gaseous SiMe2(NH2)⁺, singlet, cation of: amidodimethylsilicon; ωB97X-D3(BJ); Si–C distance (center to ligand) 1.824 angstrom; d(Si–N) 1.649 angstrom; angle between two Si–C bonds 123 degrees; angle between the Si–C and Si–N bonds 118 degrees
the second transition state in the aqueous cleavage of the Si-C bond of Si(OH)F2-CH2SiH3 (a cluster model of SiC or SiCO) by acid hydrolysis with H3O⁺, 3 further explicit waters, etchant at 1 mol/L, associative path; at this point: Si-C breaks and 3 H transfers; B3LYP-D4/C-PCM; d(Si–C) for the bond to the leaving group 2.005 angstrom; imaginary-mode frequency νi (magnitude) 475 cm-1
second transition state in the aqueous cleavage of the Si-C bond of Si(OH)2F-CH2SiH3 (a cluster model of SiC or SiCO) by F⁻, 3 further explicit waters, etchant at 1 mol/L, associative path; at this point: Si-C breaks and H transfer; B3LYP-D4/C-PCM; d(Si–C) for the bond to the leaving group 2.712 angstrom; imaginary-mode frequency νi (magnitude) 388 cm-1
first transition state in the aqueous cleavage of the Si-C bond of Si(OH)3-CH3 (a cluster model of a low-k organosilicate) by NH2O⁻, 3 further explicit waters, etchant at 1 mol/L, associative path; at this point: Si-O forms; B3LYP-D4/C-PCM; d(Si–C) for the bond to the leaving group 1.861 angstrom; imaginary-mode frequency νi (magnitude) 153 cm-1; silicon–oxygen separation along the forming bond 2.307 angstrom; angle between the forming bond and the leaving-group bond 83 degrees
transition state for gas-phase ligand exchange between B(CH₃)₃ and Si₂H₆ to give BH(CH₃)₂ and CH₃SiH₂SiH₃, on the S = 0 spin surface; ωB97X-D3(BJ); interatomic distance R(Si-C) of the incipient bond 2.12 angstrom; Mayer bond order between the bond-forming Si and C atoms 0.56
second transition state in the aqueous cleavage of the Si-C bond of Si(OH)3-CH2SiH3 (a cluster model of SiC or SiCO) by OH⁻, 2 further explicit waters, etchant at 1 mol/L, associative path; at this point: Si-C breaks and H transfer; B3LYP-D4/C-PCM; d(Si–C) for the bond to the leaving group 2.812 angstrom; imaginary-mode frequency νi (magnitude) 189 cm-1
intermediate in the aqueous cleavage of the Si-C bond of Si(OSiH3)(OH)2-CH3 (a cluster model of a low-k organosilicate) by OH⁻, 3 further explicit waters, etchant at 1 mol/L, associative path; at this point: adduct; B3LYP-D4/C-PCM; d(Si–C) for the bond to the leaving group 1.884 angstrom
first transition state in the aqueous cleavage of the Si-C bond of Si(OH)F2-CH2SiH3 (a cluster model of SiC or SiCO) by acid hydrolysis with H3O⁺, 3 further explicit waters, etchant at 1 mol/L, associative path; at this point: Si-O forms; B3LYP-D4/C-PCM; d(Si–C) for the bond to the leaving group 1.838 angstrom; imaginary-mode frequency νi (magnitude) 126 cm-1; silicon–oxygen separation along the forming bond 2.314 angstrom; angle between the forming bond and the leaving-group bond 85 degrees
third transition state in the aqueous cleavage of the Si-C bond of SiF3-CH3 (a cluster model of a low-k organosilicate) by F⁻ with NH4⁺, 3 further explicit waters, etchant at 1 mol/L, its parts already together, associative path; at this point: Si-C breaks and H transfer; B3LYP-D4/C-PCM; d(Si–C) for the bond to the leaving group 2.148 angstrom; imaginary-mode frequency νi (magnitude) 1507 cm-1
gaseous SiEt(OMe)3; PBE0-D3(BJ); coordination bond length Si-C, central atom to ligand 1.854 angstrom; coordination bond length Si-O, central atom to ligand 1.633 angstrom; intrinsic atomic orbital charge on the central Si 1.69 e; net atomic charge of the central silicon atom by Bader partitioning 3.17 e
product complex (PC) for the ligand exchange Ni(CH₂CHCH₂)₂(g) + Si₂H₆(g) → NiH(CH₂CHCH₂)(g) + CH₂CHCH₂SiH₂SiH₃(g), spin-zero state; ωB97X-D3(BJ); d(Si–C) for the bond formed by the reaction 1.90 angstrom; Mayer bond order of the new Si–C bond made by the reaction 1.01
reactant complex of the gas-phase insertion Si(CH3)3(N(CH3)2) + SiCl2 → CH3N(CH3)Si(CH3)2SiCl2CH3, spin-zero state; ωB97X-D3(BJ); distance between the Si and C atoms whose bond is broken in the reaction 1.85 angstrom; Mayer bond index of the Si-C bond that the reaction cleaves 1.21; internuclear distance R(Si–Si) of the bond created by the reaction 3.12 angstrom; Si–Si Mayer bond order (bond formed in the reaction) 0.05; d(Si–C) for the bond formed by the reaction 3.50 angstrom; Mayer bond order of the new Si–C bond made by the reaction 0.00
SiH₂Cl₂ + Al(CH₃)₃ → SiHCl₂CH₃ + AlH(CH₃)₂ (gas-phase ligand exchange); ωB97X-D3(BJ); Si-C distance (new bond, first product) 1.85 angstrom; Mayer bond order between the newly bonded Si and C atoms in the first product 1.15; q_Si (Hirshfeld, product 1) 0.36 e; d(Al–H) of the new bond in the second product 1.59 angstrom; Mayer bond order (MBO) of the newly formed Al–H bond in the second product 0.94; charge on the aluminum centre in the second product by Hirshfeld partitioning 0.55 e
second transition state in the aqueous cleavage of the Si-C bond of SiF3-CH2SiH3 (a cluster model of SiC or SiCO) by F⁻, 3 further explicit waters, etchant at 1 mol/L, associative path; at this point: Si-O forms; B3LYP-D4/C-PCM; d(Si–C) for the bond to the leaving group 1.872 angstrom; imaginary-mode frequency νi (magnitude) 46 cm-1; silicon–oxygen separation along the forming bond 2.681 angstrom; angle between the forming bond and the leaving-group bond 179 degrees
SiF₄ + Al(C₂H₅)₃ → SiF₃CH₂CH₃ + Al(C₂H₅)₂F (gas-phase ligand exchange); ωB97X-D3(BJ); Si-C distance (new bond, first product) 1.83 angstrom; Mayer bond order between the newly bonded Si and C atoms in the first product 1.13; q_Si (Hirshfeld, product 1) 0.58 e; d(Al–F) of the new bond in the second product 1.67 angstrom; Mayer bond order (MBO) of the newly formed Al–F bond in the second product 1.06; charge on the aluminum centre in the second product by Hirshfeld partitioning 0.63 e
gas-phase protonolysis TS for SiH(CH₃)₃ + N₂H₄ → SiH(CH₃)₂(NHNH₂) + CH₄, on the S = 0 spin surface; ωB97X-D3(BJ); d(Si–C) of the breaking bond 2.43 angstrom; bond order (Mayer) of the Si–C bond undergoing cleavage 0.49; d(H–N) of the breaking bond 1.16 angstrom; bond order (Mayer) of the H–N bond undergoing cleavage 0.57; interatomic distance R(Si-N) of the incipient bond 1.88 angstrom; Mayer bond order between the bond-forming Si and N atoms 0.79
first transition state in the aqueous cleavage of the Si-C bond of Si(CH3)2(OH)-CH3 (a cluster model of a low-k organosilicate) by water, 3 further explicit waters, in pure water, dissociative path; at this point: Si-C breaks and 3 H transfers; B3LYP-D4/C-PCM; d(Si–C) for the bond to the leaving group 2.060 angstrom; imaginary-mode frequency νi (magnitude) 1243 cm-1
transition state of the gas-phase protolysis Si(CH3)3(N(CH3)2) + HCl → SiCl(CH3)2(N(CH3)2) + CH4, on the S = 0 spin surface; ωB97X-D3(BJ); d(Si–C) of the breaking bond 2.20 angstrom; bond order (Mayer) of the Si–C bond undergoing cleavage 0.55; d(H–Cl) of the breaking bond 1.80 angstrom; bond order (Mayer) of the H–Cl bond undergoing cleavage 0.35; interatomic distance R(Si-Cl) of the incipient bond 2.95 angstrom; Mayer bond order between the bond-forming Si and Cl atoms 0.24
the third intermediate in the aqueous cleavage of the Si-C bond of Si(OH)F2-CH2SiH3 (a cluster model of SiC or SiCO) by HF2⁻, 3 further explicit waters, etchant at 1 mol/L, associative path; at this point: adduct; B3LYP-D4/C-PCM; d(Si–C) for the bond to the leaving group 1.904 angstrom
transition state of the gas-phase reaction CoCp(CO)2 + Si(CH3)(OSiH3)3 → Co(CH3)(CO)2 + Si(OSiH3)3(cyclo[CHCHCHCHCH]), triplet path; second reactant: a molecular model of a methyl; surface modeled: a low-k organosilicate; ωB97X-D3(BJ); interatomic distance R(Si-C) of the incipient bond 1.99 angstrom; Mayer bond order between the bond-forming Si and C atoms 0.75
Si(CH₃)₃-CH₃(aq), reactant, before attack at the bond written as a dash; B3LYP-D4/C-PCM; d(Si–C) for the bond to the leaving group 1.878 angstrom
the intermediate in the aqueous cleavage of the Si-C bond of Si(OH)3-CH2SiH3 (a cluster model of SiC or SiCO) by HF2⁻, 3 further explicit waters, etchant at 1 mol/L, associative path; at this point: adduct; B3LYP-D4/C-PCM; d(Si–C) for the bond to the leaving group 1.873 angstrom; Si-F bond length (entering group) 1.788 angstrom; angle between the newly formed bond and the leaving-group bond 91 degrees
gas-phase reaction SiCl3(CH2CH2CH3) + Si(CH3)(OSiH3)3 → SiCl2(CH3)(CH2CH2CH3) + SiCl(OSiH3)3, second reactant: a molecular model of a methyl; surface modeled: a low-k organosilicate; ωB97X-D3(BJ); Si-C distance (new bond, first product) 1.85 angstrom; Mayer bond order between the newly bonded Si and C atoms in the first product 1.18; q_Si (Hirshfeld, product 1) 0.38 e; d(Si–Cl) of the new bond in the second product 2.06 angstrom; Mayer bond order (MBO) of the newly formed Si–Cl bond in the second product 1.12; Hirshfeld atomic charge of silicon at the reaction centre in the second product 0.57 e
gaseous SiMe2(OtBu), name: (tert-butoxo)dimethylsilicon; ωB97X-D3(BJ); Si–C distance (center to ligand) 1.872 angstrom; d(Si–O) 1.654 angstrom; angle between two Si–C bonds 109 degrees; minimum bond angle θ(C–Si–O) 105 degrees; ∠(C–Si–O)_max 112 degrees
intermediate of the gas-phase reaction HfCpCl3 + Si(NH2)4 → Hf(NH2)Cl3 + Si(NH2)3(cyclo[CHCHCHCHCH]), singlet, with both the old and the new bonds; second reactant: a molecular model of an amino group; surface modeled: silicon nitride; ωB97X-D3(BJ); d(Si–C) for the bond formed by the reaction 1.95 angstrom; Mayer bond order of the new Si–C bond made by the reaction 0.85
reactant complex of the gas-phase reaction Al(CH3)3 + Si(OH)3(Si(OH)3) → Al(Si(OH)3)(CH3)2 + Si(OH)3(CH3), singlet; second reactant: a molecular model of an oxygen vacancy, which is an Si-Si bond; surface modeled: silica; ωB97X-D3(BJ); d(Si–C) for the bond formed by the reaction 3.80 angstrom; Mayer bond order of the new Si–C bond made by the reaction 0.00
gaseous SiEt⁻, triplet, anion of: ethylsilicon; ωB97X-D3(BJ); Si–C distance (center to ligand) 1.970 angstrom
intermediate of the gas-phase reaction RuCp2 + Si(NH2)4 → Ru(NH2)Cp + Si(NH2)3(cyclo[CHCHCHCHCH]), singlet, with both the old and the new bonds; second reactant: a molecular model of an amino group; surface modeled: silicon nitride; ωB97X-D3(BJ); d(Si–C) for the bond formed by the reaction 1.93 angstrom; Mayer bond order of the new Si–C bond made by the reaction 0.91
Si(CH₂SiH₃)₂(OH)-CH₂SiH₃(aq), reactant, before attack at the bond written as a dash; B3LYP-D4/C-PCM; d(Si–C) for the bond to the leaving group 1.870 angstrom
the transition state of the gas-phase reaction Hf(CH3O)(MeCp)2(CH3) + cyclo[NHSiH2NHSiH2] → Hf(NHSiH2NHSiH2CH3)(CH3O)(MeCp)2, singlet path; second reactant: a molecular model of a silazane ring of two Si; surface modeled: silicon nitride; ωB97X-D3(BJ); interatomic distance R(Si-C) of the incipient bond 2.31 angstrom; Mayer bond order between the bond-forming Si and C atoms 0.52